| formula | symmetry | system | theory | remark | result |
|---|---|---|---|---|---|
| cubic ordered In0.75Al0.25As | P-43m | Ir on the Al site, chemically ordered alloy | HSE | - | zero phonon line (hole capture at charge 0) 0.63 eV; relaxation energy (hole capture at charge 0) 0.15 eV; mean phonon energy (hole capture at charge 0) 20 meV; lower bound on the Huang Rhys factor (hole capture at charge 0) 7.7; classical barrier to nonradiative capture (hole capture at charge 0) 0.38 eV; emission peak if radiative (hole capture at charge 0) 0.48 eV |
| HCOOH/Rh(100) adsorption system | - | - | optB88-vdW//rev-vdW-DF2 | the same calculation in rev-vdW-DF2 missed its lab check on binding energies | harmonic free energy of adsorption at 10 Pa (200 °C) 0.35 eV; harmonic free energy of adsorption at 10 Pa (300 °C) 0.59 eV; harmonic free energy of adsorption at 10 Pa (400 °C) 0.82 eV |